Q: What does r²SCAN+rVV10 give for C15H10BrFO (P-1, No. 2)?
A: The nearest-neighbour bond length d(C–H) is 1.08 angstrom, the nearest-neighbour bond length d(C–O) is 1.23 angstrom, the closest C–C contact distance is 1.35 angstrom, the nearest-neighbour bond length d(C–F) is 1.35 angstrom and the nearest-neighbour bond length d(C–Br) is 1.90 angstrom.

Task: estimate the r2SCAN result for Bi2GeO5 (Pnma, No. 62).
Answer: nearest-neighbour bond length d(Ge–O) 1.74 angstrom and nearest-neighbour bond length d(Bi–O) 2.12 angstrom

Task: estimate the r2SCAN result for BaMg2Si2 (P4/nmm, No. 129).
Answer: closest Si–Si contact distance 2.44 angstrom, nearest-neighbour bond length d(Mg–Si) 2.71 angstrom, nearest-neighbour bond length d(Ba–Si) 3.48 angstrom and nearest-neighbour bond length d(Ba–Mg) 3.52 angstrom

Task: estimate the r²SCAN+U+rVV10 result for KBaCo2Br8 (P-1, No. 2).
Answer: nearest-neighbour bond length d(Co–Br) 2.40 angstrom, nearest-neighbour bond length d(K–Br) 3.16 angstrom and nearest-neighbour bond length d(Ba–Br) 3.26 angstrom

Q: What does r²SCAN+U+rVV10 give for RbCoMnCl6 (P1, No. 1)?
A: The nearest-neighbour bond length d(Mn–Cl) is 2.31 angstrom, the nearest-neighbour bond length d(Co–Cl) is 2.36 angstrom and the nearest-neighbour bond length d(Rb–Cl) is 3.22 angstrom.

Q: What does r2SCAN give for ZrTi6Sb6 (P6/mmm)?
A: The nearest-neighbour bond length d(Ti–Sb) is 2.83 angstrom and the nearest-neighbour bond length d(Zr–Sb) is 2.90 angstrom.

Task: estimate the r2SCAN result for Sc6IrZn3 (P2_1/m, No. 11).
Answer: nearest-neighbour bond length d(Sc–Ir) 2.67 angstrom and nearest-neighbour bond length d(Sc–Zn) 2.75 angstrom

Task: estimate the r2SCAN result for Y3Pt2AuIn3 (P-62m, No. 189).
Answer: nearest-neighbour bond length d(Au–In) 2.82 angstrom, nearest-neighbour bond length d(Pt–In) 2.87 angstrom and nearest-neighbour bond length d(Y–Pt) 3.02 angstrom